Calculated properties

When RbCN (R3m) (on the lattice of KCN) is calculated with SCAN, the calculated minimum vertical band gap is 6.197 eV. When Ni₆Cu₂Zn (Fmmm, No. 69) is calculated with PET-OMat-S (machine-learned potential), the volume is 11.2 Å3/atom. We ran PBEsol on TiAlO₃ (R3̄, No. 148) (+1% biaxial strain in the (0001) plane) and found that its DOS near EF (about ±0.2 eV) is 0.401 states/eV per atom, its degree of spin polarisation around EF is 98.56 %, its maximum spin magnetic moment on a single atom is 0.830 Bohr magnetons, its total energy per atom referenced to zero strain is 2.360 meV/atom and its average in-plane stress (tensile positive) is 4.179 GPa. We ran HSE06 on Zr₂CoSi₃ (P6₃/mmc, No. 194) and found that its E_f is -0.63 eV/atom. When Pd₂PtNi₉ (P4/mmm, No. 123) (on the lattice of Fe2PtNi9) is calculated with PBEsol, the magnetic moment per atom is 0.56 μB per atom. When LaNa₂BiS₄ (P2/m, No. 10) is calculated with r2SCAN, the mean distance between the sodium site and the 6 closest atoms is 2.953 Å. When Y2PtZn (P4/mmm) is calculated with AM05, the volume is 21.2 Å3/atom. We ran MS0 on TiWPt2Si2 (P21/m) (remark: doubtful: it includes the strain energy of another functional's geometry) and found that its E_f is -0.62 eV/atom. We ran r2SCAN on a sheet of GeSb2Te4 (-2% uniaxial strain along a shortest lattice vector) (remark: doubtful) and found that its valence band maximum below the vacuum level is 5.01 eV. When MoNi₃Si₅ (P3m1, No. 156) is calculated with PET-OMat-S (machine-learned potential), the shear modulus (VRH average) is 49.23 GPa, the Young's modulus E in the Hill approximation is 133.7 GPa, the elastic constant C11 is 219.5 GPa, the elastic constant C12 is 129.2 GPa, the elastic constant C13 is 116.1 GPa and the elastic constant C33 is 251.4 GPa. We ran HSE06+D3 on Mo₃S₄Se₂ (Cm, No. 8) and found that its minimum first-shell coordination distance d_min of Mo is 2.375 Å and its distance from Mo to its farthest first-shell neighbor is 2.506 Å. When CoNi₅O₈ (F4̄3m, No. 216) (+1% biaxial strain in the (111) plane) is calculated with r2SCAN (remark: doubtful: the cells may be in different spin or electronic states, so their differences needn't come from the stated change), the magnetic moment per atom is 0.71 μB per atom. When Ta₂RuCo₃Ni₂ (Cmmm, No. 65) is calculated with mBEEF, the DOS near EF (about ±0.2 eV) is 0.337 states/eV per atom, the degree of spin polarisation around EF is -70.87 % and the maximum spin magnetic moment on a single atom is 1.238 Bohr magnetons. We ran PET-OMAD-S (machine-learned potential) on RbInI4O12 (C2) (+0.5% biaxial strain in the (001) plane) and found that its volume is 17.0 Å3/atom. When ZnGa₂SeTe₃ (C2, No. 5) is calculated with PBEsol, the volume is 28.1 Å3/atom. We ran r2SCAN on Th₄N₂Bi₂SO (C222, No. 21) and found that its calculated minimum vertical band gap is 0.507 eV.